DFT results

Task: estimate the RPBE//r²SCAN+rVV10 result for the etch step (*O)3Si(OH) + HCl(g) → (*O)2SiCl(OH) + *OH (HCl breaking the Si-O back bond) on hydroxylated low-cristobalite SiO₂(101) with 4.9 non-geminal silanols per nm² (1.63 nm² cell) (remark: not checked against measurements).
Answer: adsorption energy before reaction (negative if bound) -0.13 eV, reaction energy (from the separated reactants to the product) 1.42 eV and reaction energy (from the separated reactants to the product, at the best site found) 0.43 eV

Q: What does PBE0-D3(BJ)//ωB97X-D3(BJ) give for the gas-phase ion-pair formation e⁻ + AsCl2(NEtMe) → AsCl(NEtMe)⁺ + Cl⁻ + e⁻ (remark: not checked against measurements)?
A: The thermochemical threshold energy at 0 K is 6.53 eV.

Q: What does HSE06 on r²SCAN geometries give for an O atom (bonded to 2 In, 1 Ga and 1 Zn; 3.70 Å from the defect) at interstitial H (charge +1; as a hydroxyl; nearest metals Zn at 2.3 Å, Zn at 2.5 Å, In at 2.7 Å, Ga at 2.9 Å and Ga at 3.0 Å) in amorphous indium gallium zinc oxide with an atomic ratio of In:Ga:Zn = 2:2:1 (remark: such values missed their lab check; a learned potential made the glass; includes a lasting rearrangement of the glass)?
A: The quadrupole coupling C_Q of ¹⁷O is -1.56 MHz.

Task: estimate the r²SCAN+rVV10 result for TaF5 adsorbed on bare Ir(111) (coverage 0.98 per nm², intact).
Answer: shortest bond from adsorbate Ta to surface Ir 2.72 Å, shortest bond from adsorbate F to surface Ir 2.19 Å and largest change in Ta-F bond length on adsorption 0.169 Å